Simulation summary

DFT (r2SCAN) run on Al2CuCo (P4/mmm), lattice parameters set to TiCuAl2 values (remark: doubtful: two programs disagree under PBEsol) finished: resistivity times mean free path, ρλ (in the basal plane) = 13.57 10⁻¹⁶ Ω m²
DFT (r2SCAN) run on Ba5Sb2OTe (P4/mmm) finished: volume = 38.8 Å³ per atom
OFR2 run on La2Se3 (P-3m1) finished: volume = 29.1 Å³ per atom
DFT (r2SCAN) run on ZnBa (Pm-3m) finished: density of states within about 0.4 eV of the Fermi level = 0.814 states/eV per atom, Drude plasma energy (mean over directions) = 4.957 eV, resistivity times mean free path, ρλ (mean over directions) = 13.64 10⁻¹⁶ Ω m²
r²SCAN+D3(BJ) run on Te2Se (P63mc), +2% uniaxial strain along [1-100] (remark: without LO-TO splitting) finished: highest zone-center phonon = 200 cm⁻¹
DFT (PBEsol) run on CoRuMgSi (F-43m) (remark: without LO-TO splitting) finished: highest zone-center phonon = 380 cm⁻¹
DFT (PBEsol) run on Ga2CoV (P4/mmm) finished: bulk modulus = 179 GPa
hybrid DFT (HSE06) run on InSiCN (P3m1) finished: calculated band gap = 2.66 eV
M06 run on Ga2SSe2 (Imm2), (001) in-plane biaxial strain of +1% finished: calculated band gap = 2.99 eV
PET-MAD-S 1.6+D3(BJ) (machine-learned potential) run on CdHg3O4 (Pm) finished: volume = 15.2 Å³ per atom
DFT (PBEsol) run on PdSr (R-3m) finished: density of states within about 0.2 eV of the Fermi level = 0.823 states/eV per atom
hybrid DFT (HSE06) run on K2PbHgCl6 (R3) finished: volume = 31.2 Å³ per atom
DFT (r2SCAN) run on K2ScSbTe3S (Pm) finished: static dielectric constant = 21.1
DFT (PBEsol) run on Fe9Ge (C2/m) finished: longitudinal speed of sound in a polycrystal = 5.987 km/s, transverse speed of sound in a polycrystal = 3.248 km/s, elastic Debye temperature = 483.8 K
DFT (PBEsol) run on CuPtW (P4/nmm) finished: formation energy = -0.16 eV per atom
r²SCAN+D3(BJ)-ATM run on TaTi2YO8 (I-4m2) finished: calculated band gap = 3.23 eV
PET-MAD-S 1.6 (machine-learned potential) run on Al3In2P2As3 (R3m) (remark: without LO-TO splitting) finished: highest zone-center phonon = 435 cm⁻¹
DFT-LDA run on PbTiSe3 (P4mm) (remark: doubtful: it relaxed to a cell whose proportions differ from the given one's by over 8%) finished: volume = 25.1 Å³ per atom
optB86b-vdW run on HgRuZr2 (P4/mmm), lattice parameters set to Zr2RuZn values finished: density of states within about 0.2 eV of the Fermi level = 0.762 states/eV per atom, mean Fermi velocity = 3.589 10⁵ m/s
HSE06+BSE run on Sr2CN2I2 (C2/m) finished: binding energy of the lowest direct exciton = 0.805 eV, refractive index at 589 nm with excitons = 2.028
EAM (force field) run on Ni2ZrMg (Fm-3m), under +0.75% shear between [001] and [110] finished: energy relative to the unstrained cell = 0.192 meV/atom, shear stress = 0.512 GPa
DFT (PBEsol) run on NbCaSbO6 (Cm) finished: bulk modulus = 92 GPa
HSE12s run on BeHg3Se2Te2 (Pmm2) finished: calculated band gap = 0.33 eV
DFT (r2SCAN) run on Al3PAs2 (I-4m2), (001) in-plane biaxial strain of -2% finished: strain normal to the (001) plane = 1.888 %
rev-vdW-DF2 run on PdBaTe (P-6m2) finished: elastic constant C33 = 71.54 GPa, elastic constant C44 = 24.31 GPa, Poisson's ratio (Hill average) = 0.301, longitudinal speed of sound in a polycrystal = 3.516 km/s, transverse speed of sound in a polycrystal = 1.877 km/s, elastic Debye temperature = 200.9 K
DFT (PBEsol) run on TaNb3W2Mo2 (I4mm) finished: bulk modulus = 245 GPa
HSE06+BSE run on BeMg3SeTeS2 (Cm), +1.6% uniaxial strain along [010], other dimensions held finished: refractive index at 589 nm with excitons = 2.507
HLE17 run on Sn2Ca2SrBa (Pmn21) finished: calculated band gap = 0.62 eV
DFT (PBEsol) run on HgAg2SiSe4 (Pmn21) finished: volume = 25.0 Å³ per atom
DFT (PBEsol) run on Y3GeTeSe (C2) finished: density of states within about 0.4 eV of the Fermi level = 0.321 states/eV per atom, highest zone-centre vibration of the computed cell = 219.7 cm⁻¹, energy of mixing from Y3GeTe2 and Y3GeSe2 in the Immm structure = 18.28 meV/atom
DFT (r2SCAN) run on Co5Cr (P-62m), lattice parameters set to CrIr5 values (remark: doubtful: this method may have relaxed the cell to another structure than the given one; without LO-TO splitting) finished: highest zone-center phonon = 311 cm⁻¹
DFT (r2SCAN) run on CdHOBr (P63mc), (0001) in-plane biaxial strain of +4.5% finished: static dielectric constant = 10.5